Computed values

Calculations on YPdP in P63/mmc (+2% biaxial strain in the (0001) plane) with LDA yield a strain energy E_s of 11.81 meV per atom and an average in-plane normal stress (+ tensile, − compressive) of 5.433 GPa.